First-principles data

1. monoclinic AsP₃ in Cm: r2SCAN+rVV10 me*[010] 0.20 m0, electron effective mass along a direction 2° from [001] 0.23 m0, mn* at 2° to the bc-plane normal 0.54 m0
2. TlCrMo2O8 in P-3m1: r2SCAN+U me* in the ab plane 1.5 m0, me* along c 22 m0
3. CeZnB5O10 in P21/c: r2SCAN+U me*[010] 14 m0
4. monoclinic niobyl phosphate in Cc: r2SCAN me*[010] 1.4 m0, effective mass of electrons at an angle of 13° to the crystallographic a axis 2.1 m0, electron effective mass at 13° from the normal to the ab plane 4.6 m0
5. Th4NpS10 in I4/m: r2SCAN me* in the ab plane 33 m0, me* along c 39 m0
6. tetragonal HgBeTe₂ in P4̄m2: r2SCAN+rVV10 me* in the ab plane 0.35 m0, me* along c 0.16 m0
7. monoclinic LuMnF₅ in C2/c: r2SCAN+U electron effective mass along a direction 4° from [001] 0.57 m0, me*[010] 0.58 m0, mn* at 4° to the bc-plane normal 0.65 m0
8. monoclinic Cs₂Br₅Cl₁₂ in C2/m: r2SCAN+rVV10 mn* at 18° to the bc-plane normal 3.0 m0, electron effective mass along a direction 18° from [001] 22 m0
9. rhombohedral Pb₃Sb₂Te₂S₄ in R3̄m: r2SCAN+rVV10 me* in the ab plane 0.14 m0, me* along c 0.18 m0
10. monoclinic NaLiTl₂F₈ in P2/m: r2SCAN me*[010] 0.45 m0, electron effective mass along a direction 5° from [001] 0.46 m0, mn* at 5° to the bc-plane normal 0.64 m0
11. monoclinic Rb₂CaUSe₄ in P2/m: r2SCAN+rVV10 me*[010] 2.2 m0, effective mass of electrons at an angle of 4° to the crystallographic a axis 2.8 m0, electron effective mass at 4° from the normal to the ab plane 35 m0
12. C22H26O6S in Amm2: r2SCAN+rVV10 me*[010] 4.9 m0, me* along c 9.1 m0
13. LaScO2Se in Cmcm: r2SCAN effective mass of electrons along the crystallographic a axis 0.95 m0, me* along c 1.0 m0, me*[010] 4.3 m0
14. monoclinic KTl₃F₆ in P2₁/c: r2SCAN electron effective mass at 2° from the normal to the ab plane 1.3 m0, me*[010] 1.6 m0, effective mass of electrons at an angle of 2° to the crystallographic a axis 1.9 m0
15. monoclinic CsPaOS₂ in P2₁/m: r2SCAN+rVV10 me*[010] 17 m0, electron effective mass along a direction 6° from [001] 31 m0
16. Li3Mn2FeO6 in C2/m: r2SCAN+U me*[010] 2.0 m0, effective mass of electrons at an angle of 5° to the crystallographic a axis 2.6 m0, electron effective mass at 5° from the normal to the ab plane 21 m0